compound; symmetry; case; functional; result
SrPt2As2; Pbcn; temperature: 300; Boltzmann equation in r2SCAN; "average κL at 300 K (BTE, r2SCAN) 6.26 W/mK; lowest directional κL at 300 K (r2SCAN, phonon BTE) 4.62 W/mK; ratio of maximum to minimum directional lattice thermal conductivity at 300 K from the Boltzmann transport equation with the r2SCAN functional 1.71; r2SCAN Boltzmann-equation mean phonon linewidth relative to frequency at 300 K 0.77 %; wave-like tunneling fraction of the lattice thermal conductivity at 300 K from the Boltzmann transport equation with r2SCAN 2.01 %"
ordered Mg0.875Cd0.125O; R-3m; temperature: 300; Boltzmann equation in r2SCAN; "average κL at 300 K (BTE, r2SCAN) 15.91 W/mK; smallest principal value of the lattice thermal conductivity tensor at 300 K calculated with the r²SCAN functional 8.59 W/mK; r2SCAN anisotropy ratio (max/min) of the lattice thermal conductivity κL at 300 K 2.3; mean fractional phonon linewidth ⟨Γ/ω⟩ at T = 300 K from r²SCAN 1.1 %; wave-like tunneling fraction of the lattice thermal conductivity at 300 K from the Boltzmann transport equation with r2SCAN 5.73 %"